First-principles data

At the PBEsol on r²SCAN geometries level, an additional copper atom in the amorphous Zn2SiO4 matrix (charge q = +2, EF − E_VBM = Eg/2, mean of the per-cell minimum-energy sites) (remark: not checked against measurements; a learned potential made the glass) shows a heat of solution relative to bulk Cu of 0.68 eV and an insertion energy relative to an isolated Cu atom of -3.39 eV. According to r2SCAN meta-GGA, a B interstitial (B_i) in AlCo (Pm-3m) (energetically preferred site, B with 2 Co and 4 Al neighbors, B2H6 as the B source, H2 released) (remark: not checked against measurements; run without spin, though r2SCAN would give the crystal moments) has a dissolution energy neglecting zero-point vibrations of 3.58 eV and an E_sol (with ZPE) of 3.28 eV. According to PBEsol on r²SCAN geometries, an Al substitutional on N (AlN) in ZrN (Fm-3m) (chemical potentials bounded by the elemental phases or spontaneous vacancy formation, competing compounds not considered) (remark: not checked against measurements) has a dissolution energy of Al from bulk Al (Zr-rich) of 4.77 eV and a dissolution energy of Al from bulk Al (N-rich) of 7.74 eV. According to r²SCAN+rVV10 on rescaled r²SCAN geometries, Cl trapped at a vacancy of Au in Al2Au (Fm-3m) (vacancy creation plus Cl insertion beside 8 Al, HCl dissociating to supply Cl and give off H2, removed Au at the pure element's chemical potential) (remark: not checked against measurements; it has a very soft mode at the vacancy, so its vibrations are rough) has a solution energy including r2SCAN zero-point energy of 3.23 eV. At the PBEsol on r²SCAN geometries level, an interstitial Cu impurity in hydrogenated silicon carbonitride dielectric (amorphous SiCN:H, [H] = 21 at.%) (charge 0 e, most stable site in each amorphous cell, cell-averaged) (remark: not checked against measurements; the glass is a bond-switching model; charge or spin leaves the guest in some cells; the guest binds to a flaw of the glass in some cells; the glass settled further in some cells) shows a heat of solution relative to bulk Cu of 0.80 eV and an insertion energy relative to an isolated Cu atom of -3.27 eV. According to r²SCAN on r²SCAN+rVV10 geometries, one CH4 molecule in amorphous silicon oxycarbide with 9% C and no H (modelled as Si42C10O64) (at one cell's lowest site, centred 3.34 Å from the nearest atom of the undisturbed glass, closest contact H to O 2.77 Å) (remark: not checked against measurements; the glass is a bond-switching model) has an E_sol (vs. free gas, < 0 if bound) of -0.10 eV. According to r2SCAN meta-GGA, an additional sodium atom in the amorphous WO3 matrix (charge q = +1, EF − E_VBM = Eg/2, mean of the per-cell minimum-energy sites) (remark: not checked against measurements; a learned potential made the glass) has a heat of solution relative to bulk Na of -4.59 eV and an insertion energy relative to an isolated Na atom of -5.67 eV. According to r²SCAN+rVV10 on rescaled r²SCAN geometries, F trapped at a vacancy of Al in AlNi3 (Pm-3m) (F coordinated by 1 Al and 2 Ni, one Ni displaced from its site onto the Al sublattice, vacancy formation energy included, F from HF with H2 as by-product, removed Al referenced to elemental Al) (remark: not checked against measurements; run without spin, though r2SCAN would give the crystal moments) has a dissolution energy neglecting zero-point vibrations of 4.99 eV and a solution energy including r2SCAN zero-point energy of 4.92 eV.